First-principles data

B2GP-PLYP-D3(BJ)//ωB97X-D3(BJ) run on gaseous BMe2(PH3), name: dimethyl(phosphine)boron (remark: not checked against measurements) finished: vertical ionization energy = 5.95 eV, adiabatic ionization energy = 5.46 eV, adiabatic electron affinity = 0.28 eV, anion vertical detachment energy = 2.24 eV
r2SCAN-D4//ωB97X-D3(BJ) run on gaseous CF3CF=CH2, name: 2,3,3,3-tetrafluoropropene (remark: this method's mean absolute error is over its lab check's limit) finished: vertical ionization energy = 10.91 eV
CCSD(T)//ωB97X-D3(BJ) run on gaseous Cu(NHMe), name: (methylamido)copper (remark: not checked against measurements) finished: vertical ionization energy = 7.62 eV, adiabatic ionization energy = 7.25 eV, vertical electron affinity = 0.68 eV, adiabatic electron affinity = 0.71 eV, anion vertical detachment energy = 0.80 eV
PBE0-D3(BJ)//ωB97X-D3(BJ) run on gaseous SiMe2(NC4H8), name: dimethyl(pyrrolidino)silicon (remark: not checked against measurements) finished: vertical ionization energy = 6.38 eV, adiabatic ionization energy = 5.34 eV, vertical electron affinity = 0.15 eV, adiabatic electron affinity = 0.70 eV, anion vertical detachment energy = 1.48 eV
PBE0-D3(BJ)//ωB97X-D3(BJ) run on gaseous MoCp(NH2), name: amido(cyclopentadienyl)molybdenum (remark: not checked against measurements) finished: vertical ionization energy = 6.08 eV, adiabatic ionization energy = 5.91 eV, vertical electron affinity = 0.17 eV, adiabatic electron affinity = 0.26 eV, anion vertical detachment energy = 0.28 eV
PBE0-D3(BJ)//ωB97X-D3(BJ) run on gaseous TiH(NHMe)3, name: hydridotris(methylamido)titanium (remark: not checked against measurements) finished: vertical ionization energy = 8.32 eV, adiabatic ionization energy (the cation is rearranged) = 6.17 eV, adiabatic electron affinity = 0.31 eV, anion vertical detachment energy = 0.87 eV
PBE0-D3(BJ)//ωB97X-D3(BJ) run on gaseous P(tBu), name: (tert-butyl)phosphorus (remark: not checked against measurements) finished: vertical ionization energy = 8.70 eV, adiabatic ionization energy (the cation is rearranged) = 7.07 eV, vertical electron affinity = 0.66 eV, adiabatic electron affinity = 0.76 eV, anion vertical detachment energy = 0.77 eV
PBE0-D3(BJ)//ωB97X-D3(BJ) run on gaseous HfCl2I, name: dichloroiodohafnium (remark: not checked against measurements) finished: vertical ionization energy = 7.81 eV, adiabatic ionization energy = 7.57 eV, adiabatic electron affinity = 1.23 eV
ωB97M-V//ωB97X-D3(BJ) run on gaseous W(CO)2(PH3), name: dicarbonyl(phosphine)tungsten (remark: not checked against measurements) finished: vertical ionization energy = 7.12 eV, vertical electron affinity = 1.29 eV, adiabatic electron affinity = 1.36 eV, anion vertical detachment energy = 1.41 eV
B2GP-PLYP-D3(BJ)//ωB97X-D3(BJ) run on gaseous Ti(vinyl)4, name: tetravinyltitanium (remark: not checked against measurements; an electronic state is unsure) finished: vertical ionization energy = 9.33 eV
PBE0-D3(BJ)//ωB97X-D3(BJ) run on gaseous HCNH, name: iminomethyl radical (remark: not checked against measurements) finished: vertical ionization energy = 9.02 eV, anion vertical detachment energy = 0.69 eV
PBE0-D3(BJ)//ωB97X-D3(BJ) run on gaseous GaCl(OiPr), name: chloro(isopropoxo)gallium (remark: not checked against measurements) finished: vertical ionization energy = 8.45 eV, vertical electron affinity = 1.81 eV, adiabatic electron affinity = 2.60 eV, anion vertical detachment energy = 3.21 eV
PBE0-D3(BJ)//ωB97X-D3(BJ) run on gaseous CS2, name: carbon disulfide finished: vertical ionization energy = 10.03 eV, adiabatic ionization energy = 10.00 eV
B2GP-PLYP-D3(BJ)//ωB97X-D3(BJ) run on gaseous MoH(CO)4, name: tetracarbonylhydridomolybdenum (remark: not checked against measurements) finished: vertical ionization energy = 8.08 eV, adiabatic ionization energy = 7.32 eV, vertical electron affinity = 2.29 eV, adiabatic electron affinity = 3.16 eV, anion vertical detachment energy = 3.49 eV
PBE0-D3(BJ)//ωB97X-D3(BJ) run on gaseous BEtCl2, name: dichloro(ethyl)borane finished: vertical ionization energy = 10.90 eV, adiabatic ionization energy = 10.13 eV
r2SCAN-D4//ωB97X-D3(BJ) run on gaseous Rh(C5Me5)(cod), name: (1,5-cyclooctadiene)(pentamethylcyclopentadienyl)rhodium (remark: not checked against measurements) finished: vertical ionization energy = 6.24 eV, adiabatic ionization energy = 5.91 eV
B2GP-PLYP-D3(BJ)//ωB97X-D3(BJ) run on gaseous RuH4, name: ruthenium tetrahydride (remark: not checked against measurements) finished: vertical ionization energy = 8.80 eV, adiabatic ionization energy (the cation is rearranged) = 8.02 eV, vertical electron affinity = 0.26 eV, adiabatic electron affinity = 0.66 eV, anion vertical detachment energy = 2.04 eV
B2GP-PLYP-D3(BJ)//ωB97X-D3(BJ) run on gaseous ZnCl(O2CH), name: chloro(formato)zinc (remark: not checked against measurements) finished: vertical ionization energy = 11.43 eV, adiabatic ionization energy (the cation is rearranged) = 10.81 eV, adiabatic electron affinity = 0.96 eV, anion vertical detachment energy = 2.24 eV
PBE0-D3(BJ)//ωB97X-D3(BJ) run on gaseous MoS, name: molybdenum monosulfide (remark: not checked against measurements) finished: vertical ionization energy = 7.46 eV, adiabatic ionization energy = 7.44 eV, vertical electron affinity = 1.44 eV, adiabatic electron affinity = 1.54 eV, anion vertical detachment energy = 1.59 eV
ωB97M-V//ωB97X-D3(BJ) run on gaseous B(SH)3, name: tris(sulfanyl)borane (remark: not checked against measurements) finished: vertical ionization energy = 9.82 eV, adiabatic ionization energy = 9.61 eV
CCSD(T)//ωB97X-D3(BJ) run on gaseous SiH, name: silylidyne radical (remark: not checked against measurements) finished: vertical ionization energy = 7.91 eV, vertical electron affinity = 1.23 eV, anion vertical detachment energy = 1.24 eV
PBE0-D3(BJ)//ωB97X-D3(BJ) run on gaseous CuF(NH2), name: amidofluorocopper (remark: not checked against measurements) finished: vertical ionization energy = 10.00 eV
r2SCAN-D4//ωB97X-D3(BJ) run on gaseous SiH2(SMe), name: dihydrido(methanethiolato)silicon (remark: not checked against measurements) finished: vertical ionization energy = 7.88 eV, adiabatic ionization energy = 7.09 eV, vertical electron affinity = 0.78 eV, adiabatic electron affinity = 1.52 eV, anion vertical detachment energy = 2.21 eV
B2GP-PLYP-D3(BJ)//ωB97X-D3(BJ) run on gaseous CF2=CH, name: 2,2-difluorovinyl radical (remark: not checked against measurements) finished: vertical ionization energy = 10.65 eV, vertical electron affinity = 1.23 eV, anion vertical detachment energy = 2.55 eV
B2GP-PLYP-D3(BJ)//ωB97X-D3(BJ) run on gaseous SiH2F, name: fluorosilyl radical (remark: not checked against measurements) finished: vertical ionization energy = 9.09 eV, vertical electron affinity = 0.77 eV, anion vertical detachment energy = 1.89 eV
ωB97M-V//ωB97X-D3(BJ) run on gaseous Co(C2Me2)(CO)(NO), name: (2-butyne)(carbonyl)(nitrosyl)cobalt (remark: not checked against measurements; spin-contaminated) finished: vertical ionization energy = 7.34 eV, adiabatic ionization energy = 6.89 eV
B2GP-PLYP-D3(BJ)//ωB97X-D3(BJ) run on gaseous IrCl(NH2), name: amidochloroiridium (remark: not checked against measurements; a ground state's spin is unsure; spin-contaminated) finished: vertical ionization energy = 9.15 eV, adiabatic ionization energy = 8.68 eV, vertical electron affinity = 1.91 eV, adiabatic electron affinity = 2.29 eV
PBE0-D3(BJ)//ωB97X-D3(BJ) run on gaseous P2, name: diphosphorus finished: vertical ionization energy = 10.51 eV
r2SCAN-D4//ωB97X-D3(BJ) run on gaseous GeH3(OiPr), name: isopropoxygermane (remark: not checked against measurements) finished: vertical ionization energy = 9.42 eV, adiabatic ionization energy = 8.95 eV
PBE0-D3(BJ)//ωB97X-D3(BJ) run on gaseous Hf(OtBu)4, name: tetrakis(tert-butoxo)hafnium (remark: not checked against measurements) finished: vertical ionization energy = 8.61 eV, adiabatic ionization energy = 8.34 eV
CCSD(T)//ωB97X-D3(BJ) run on gaseous TiCpMe2, name: (cyclopentadienyl)dimethyltitanium (remark: not checked against measurements) finished: vertical ionization energy = 6.88 eV, adiabatic ionization energy = 6.59 eV, vertical electron affinity = 0.23 eV, adiabatic electron affinity = 0.54 eV, anion vertical detachment energy = 0.73 eV
B2GP-PLYP-D3(BJ)//ωB97X-D3(BJ) run on gaseous Nb(NH2), name: amidoniobium (remark: not checked against measurements) finished: vertical ionization energy = 6.52 eV, adiabatic ionization energy = 6.51 eV